Computed values

PBEsol ΔSCF on r²SCAN+rVV10 geometries gives a surface Hf atom (bonded to 6 O, and to Cl of the adsorbate; 1.9 Å below the adsorbate-free surface's top heavy atom; one of 2 alike) beside intact adsorbed WCl6 on hydroxylated monoclinic HfO2(-111) surface (2.3 terminal OH/nm², 2.3 bridging OH/nm²) (at a coverage of 0.76/nm²) (remark: its lab check passed, but had no case like this; at best metastable, as a reacted form is lower; a bond of the surface opens; less sure for a transition metal in a compound) a Hf 4f7/2 CLS relative to the substrate component of 0.09 eV.